DFT results

crystal, symmetry, method, superconducting temperature by isotropic Eliashberg theory [K]
TaSeBr, C2/m, isotropic Eliashberg theory in PBEsol, 1.7